First-principles data

DFT-PBEsol run on TiTa2 (space group Fd-3m) finished: crystallographic density D_x = 12.29 g/cm3, mean nearest-neighbour (NN) spacing = 2.850 angstrom, lattice parameter along the a axis = 7.622 angstrom, average of the 16 shortest interatomic distances from the Ti site = 3.195 angstrom
DFT-r2SCAN run on Nb2Pb4O9 (space group P-3m1, No. 164) finished: crystallographic density D_x = 8.048 g/cm3, mean nearest-neighbour (NN) spacing = 2.118 angstrom, lattice parameter along the a axis = 5.829 angstrom, c lattice constant = 8.124 angstrom, d_avg (Pb site to first-shell neighbours) = 2.678 angstrom
SevenNet-l3i5 (machine-learned potential) run on ZnGeO3 (space group Cm, No. 8) finished: V/N = 11.5 Å3/atom
optB88-vdW run on HfTiSiN (space group R3m, No. 160) (remark: doubtful: it includes the strain energy of another functional's geometry) finished: formation energy = -1.12 eV/atom
PBE+D3(BJ) run on γ-GaSe, (0001) plane strained biaxially by +1.6% finished: out-of-plane strain ε_⊥ for the (0001) orientation = -1.097 %
DFT-PBE run on AuInSb2 (space group P-4m2, No. 115), keeping the InGaSb2 lattice finished: D(E) averaged from about 0.2 eV below to about 0.2 eV above E_F = 0.549 states/eV per atom, mean magnitude of the group velocity on the Fermi surface = 6.094 10⁵ m/s
DFT-r2SCAN run on Ni2CoSi6 (space group Immm, No. 71), under an applied pressure of 10 GPa finished: V/N = 12.1 Å3/atom
PET-OMAD-S (machine-learned potential) run on SnPbTa6 (space group Pm-3, No. 200) (remark: without LO-TO splitting) finished: ω_max(Γ) = 205 cm-1
PBE+U run on Ti2SrCaO6 (space group P4mm, No. 99) (remark: doubtful) finished: electron band mass = 0.74 m₀
DFT-PBE run on Ag3KO2 (space group P-3m1, No. 164) finished: m_h* (harmonic average over directions) = 0.757 m₀
PBE+D3(BJ) run on Sb4S3Te3 (space group C2/m) finished: bulk modulus K = 35 GPa
DFT (LDA) run on AlInS3 (space group P6_3/mmc, No. 194), uniaxially strained by +0.5% along [11-20] finished: E(ε) − E(0) = 0.098 meV/atom, uniaxial stress (tension positive) = 0.314 GPa